PBE run on CaZnO2 in Cm finished: average distance from the Ca site to its 4 nearest neighbors = 2.257 Å